Sr2TiNbO6 [Fm-3m] / SevenNet-0 (machine-learned potential) (remark: doubtful: the cell and its end members may not have kept one structure) / energy of mixing from SrNbO3 and SrTiO3 in the Pm-3m structure -6.527 meV/atom